Computed values

Calculations on a Si vacancy near the interface of SiO2 on Si0.75Ge0.25(110) strained to Si (8.7 Å into the Si0.75Ge0.25 from interface 1, at a site bonded to 4 Si) with r²SCAN (remark: one site in one model; shallow levels aren't counted; a nearby site is lower; a lower state of another sort isn't counted) yield a stable charge state at the VBM of Si0.75Ge0.25 of 0.00 e and a thermodynamically stable charge state at EF = E_CBM in Si0.75Ge0.25 of -2 e.

With HISS, we obtain for Ti on Si's site with added H near the interface of HfO2/SiO2 on Si0.75Ge0.25(001) strained to Si (3.2 Å into the Si0.75Ge0.25 from interface 1, the upper (001) face of Si0.75Ge0.25 against SiO2) (remark: one site in one model; shallow levels aren't counted; the passivant doesn't stay bonded at the defect; includes a wider rearrangement of the stack) a stable charge state at the VBM of Si0.75Ge0.25 of 1 e and a thermodynamically stable charge state at EF = E_CBM in Si0.75Ge0.25 of -1 e.

With HISS, we obtain for a Ge vacancy near the interface of pseudomorphic Si on Si0.75Ge0.25(001) (in Si0.75Ge0.25, 2.1 Å from interface 1, bonded to 4 Si atoms) (remark: one site in one model; shallow levels aren't counted; a nearby site is lower; a lower state of another sort isn't counted) a stable charge state at the VBM of Si0.75Ge0.25 of 1 e and a thermodynamically stable charge state at EF = E_CBM in Si0.75Ge0.25 of -2 e.